First-principles data

NpNiSn in Pnma by r2SCAN meta-GGA => sizes of spin moments (with spin-orbit coupling, Np) 3.48 μB
CoNi5Ir2 in Pbam by r2SCAN meta-GGA => sizes of spin moments (with spin-orbit coupling, Co) 2.16 μB, sizes of spin moments (with spin-orbit coupling, Ni) 0.93 μB, sizes of spin moments (with spin-orbit coupling, Ir) 0.76 μB, net spin moment (with spin-orbit coupling) 7.97 μB per formula unit
cubic WNi4Pt in F-43m, No. 216 by r2SCAN meta-GGA => sizes of spin moments (with spin-orbit coupling, Ni) 0.35 μB, net spin moment (with spin-orbit coupling) 1.26 μB per formula unit
Sr2NpPuO6 in P21/c by r²SCAN+U => sizes of spin moments (with spin-orbit coupling, Np) 2.47 μB, sizes of spin moments (with spin-orbit coupling, Pu) 3.42 μB, net spin moment (with spin-orbit coupling) 6.72 μB per formula unit
trigonal LaGdPI2 in P3m1, No. 156 by r²SCAN+rVV10 => sizes of spin moments (with spin-orbit coupling, Gd) 7.02 μB
orthorhombic USeS in Pnma, No. 62 by r2SCAN meta-GGA => sizes of spin moments (with spin-orbit coupling, U) 1.81 μB, net spin moment (with spin-orbit coupling) 1.90 μB per formula unit
monoclinic MnIrSb6 in C2/m, No. 12 by r²SCAN+rVV10 => sizes of spin moments (with spin-orbit coupling, Mn) 3.28 μB
monoclinic Rb2UNp2Te6 in C2/m, No. 12 by r²SCAN+rVV10 => sizes of spin moments (with spin-orbit coupling, U) 2.18 μB, sizes of spin moments (with spin-orbit coupling, Np) 3.63 μB, net spin moment (with spin-orbit coupling) 9.67 μB per formula unit
orthorhombic RbPtUS3 in Cmcm, No. 63 by r2SCAN meta-GGA => sizes of spin moments (with spin-orbit coupling, Pt) 0.12 μB, sizes of spin moments (with spin-orbit coupling, U) 1.48 μB, net spin moment (with spin-orbit coupling) 1.31 μB per formula unit
MnGa2TeSe3 in P1 by r²SCAN+rVV10 => sizes of spin moments (with spin-orbit coupling, Mn) 4.27 μB
trigonal InCrWO6 in P-31c, No. 163 by r²SCAN+U => sizes of spin moments (with spin-orbit coupling, Cr) 2.41 μB
tetragonal NiIr2Cu in P4mm, No. 99 by r2SCAN meta-GGA => sizes of spin moments (with spin-orbit coupling, Ni) 0.44 μB, net spin moment (with spin-orbit coupling) 0.47 μB per formula unit